{"compound": "Ni3S4", "space_group": "Fd-3m", "system": "(111) surface, ending in Ni over 3 S", "method": "DFT-r2SCAN", "work function [eV]": 5.92}
{"compound": "Nb3Ga2", "space_group": "P4/mbm", "system": "(110) facet, a half layer of Nb2Ga2 termination above Ga", "method": "DFT-r2SCAN", "work function [eV]": 4.31}
{"compound": "Fe7Co", "space_group": "Immm", "system": "(011) facet, a half layer of Fe termination above Fe, Fe, Fe, Fe, Fe and Co", "method": "DFT-r2SCAN", "work function [eV]": 4.38}
{"compound": "Sc2Rh5P2", "space_group": "P4/mmm", "system": "(101) facet, Sc termination above P", "method": "DFT-r2SCAN", "work function [eV]": 4.03}